Computed values

When Ba3Na2Te2F4 [I4/mmm, tetragonal] is calculated with the Wannier-Mott model (on r²SCAN's masses and permittivity), the Eb (Wannier-Mott) is 0.340 eV and the effective Bohr radius of the Mott-Wannier exciton is 5.7 angstrom.

When AlSbO4 [P-421m, tetragonal] is calculated with the Wannier-Mott model (on r²SCAN's masses and permittivity), the Eb (Wannier-Mott) is 0.270 eV and the effective Bohr radius of the Mott-Wannier exciton is 7.2 angstrom.